Computed values

polar orthorhombic (Pca21) Hf0.5Zr0.5O2 with Ce on 12.5% of the cation sites, (111) film at 0% biaxial strain, one quasi-random Hf14Zr14Ce4O64 cell, uniform polarization reversal through the tetragonal structure by PBEsol (remark: not checked against measurements) => energy barrier for polarization reversal 37.7 meV per formula unit, energy of the switched state relative to the initial state, with the dopant sites unchanged 3.5 meV per formula unit, Ps along c (ΔP/2) 48.5 μC/cm²
wurtzite GaN with Ca on 16.7% of the cation sites and Ti on 16.7% of the cation sites, (0001) film at +2% biaxial strain, one quasi-random Ga32Ca8Ti8N48 cell, lowest unconstrained path found for polarization reversal in 48 formula units by r²SCAN+rVV10 (remark: not checked against measurements) => energy barrier for polarization reversal 73.4 meV per formula unit
Mg/W co-substituted Pca2₁ HfO2 (Mg on 3.12% of cation sites, W on 3.12% of cation sites), σ = 0, Hf30MgWO64 SQS (one configuration), homogeneous P reversal through Pbcm, O anions traversing the metal planes by r²SCAN (remark: not checked against measurements) => energy barrier for polarization reversal 176.7 meV per formula unit, energy of the switched state relative to the initial state, with the dopant sites unchanged -1.2 meV per formula unit, Ps along c (ΔP/2) 70.7 μC/cm²
polar orthorhombic Hf0.75Zr0.25O2 with Ge substituting for 3.12% of the cations, stress-free, one SQS (Hf23Zr8GeO64), homogeneous switching, polar layers become spacers and spacers become polar by LDA (remark: not checked against measurements; another path to the same state is lower) => energy barrier for polarization reversal 114.1 meV per formula unit
polar orthorhombic (Pca21) Hf0.25Zr0.75O2 with Al on 6.25% of the cation sites and compensating vacancies on 1.56% of the O sites, stress-free, one quasi-random Zr23Hf7Al2O63 cell, uniform polarization reversal with oxygen crossing the cation planes, through Pbcm by HSE06 on r²SCAN+rVV10 geometries (remark: not checked against measurements) => energy barrier for polarization reversal 163.8 meV per formula unit
polar orthorhombic (Pca21) Hf0.5Zr0.5O2 with La on 3.12% of the cation sites, Gd on 3.12% of the cation sites and compensating vacancies on 1.56% of the O sites, stress-free, one quasi-random Hf15Zr15LaGdO63 cell, lowest unconstrained path found for polarization reversal in 32 formula units by r²SCAN+rVV10 (remark: not checked against measurements) => energy barrier for polarization reversal 40.3 meV per formula unit
Si/Ce co-substituted Pca2₁ HfO2 (Si on 3.12% of cation sites, Ce on 3.12% of cation sites), cell relaxed to zero stress, single Hf30SiCeO64 SQS, all units switched together via the tetragonal structure by LDA (remark: not checked against measurements; the tetragonal structure is distorted) => energy barrier for polarization reversal 44.4 meV per formula unit, energy of the switched state relative to the initial state, with the dopant sites unchanged -6.3 meV per formula unit, Ps along c (ΔP/2) 51.6 μC/cm²
polar orthorhombic (Pca21) ZrO2 with Ga on 6.25% of the cation sites and compensating vacancies on 1.56% of the O sites, (111) film at 0% biaxial strain, one quasi-random Zr30Ga2O63 cell, uniform polarization reversal with the polar and spacer layers swapping roles by PBEsol (remark: not checked against measurements) => energy barrier for polarization reversal 30.0 meV per formula unit, energy of the switched state relative to the initial state, with the dopant sites unchanged 21.0 meV per formula unit, Ps along c (ΔP/2) 44.7 μC/cm²
Y/P co-substituted Pca2₁ HfO2 (Y on 3.12% of cation sites, P on 3.12% of cation sites), unstressed, one Hf30YPO64 SQS, +P to −P along the lowest unconstrained path located, 32 f.u. switched by r²SCAN (remark: not checked against measurements; its saddle is one of uniform reversal) => energy barrier for polarization reversal 24.3 meV per formula unit
polar orthorhombic (Pca21) HfO2 with La on 6.25% of the cation sites and H on 3.12% of the anion sites, stress-free, one quasi-random Hf30La2O62H2 cell, lowest unconstrained path found for polarization reversal in 32 formula units by HSE06 on r²SCAN+rVV10 geometries (remark: not checked against measurements) => energy barrier for polarization reversal 49.8 meV per formula unit
HfO2:Be (Pca2₁, 3.12% cation-site substitution, 1.56% of O sites vacant for charge balance), (001) film, -2% biaxial strain, one Hf31BeO63 SQS, lowest-barrier unconstrained switching path found, 32 f.u. by r²SCAN+rVV10 (remark: not checked against measurements; the path passes a structure below both polar states) => energy barrier for polarization reversal 39.6 meV per formula unit
Hf0.5Zr0.5O2:Eu (Pca2₁, 6.25% cation-site substitution, 1.56% of O sites vacant for charge balance), stress-free, one SQS (Hf15Zr15Eu2O63), homogeneous switching, polar layers become spacers and spacers become polar by LDA (remark: not checked against measurements) => energy barrier for polarization reversal 42.5 meV per formula unit, energy of the switched state relative to the initial state, with the dopant sites unchanged 20.6 meV per formula unit, Ps along c (ΔP/2) 50.7 μC/cm²